crystal; space group; theory; remark; intrinsic electron or hole concentration at 300 K [cm⁻³]; intrinsic electron or hole concentration at 600 K [cm⁻³]; intrinsic electron or hole concentration at 900 K [cm⁻³]
HgP₂; No. 194; r²SCAN+SOC; The undoped crystal's own electrons and holes change the coefficient by 10 μV/K or more up to 10¹⁹ per cm³ at 600 K and up to 10²⁰ at 900 K, and the second set's often at heavier doping and lower temperature too. Those values, of which some even have their sign reversed, hang on the gap, and on giving electrons and holes the same relaxation time. r2SCAN usually makes a gap too narrow. HSE06 gives these bands a gap of 0.27 eV; 1e+16; 1.3e+18; 1e+19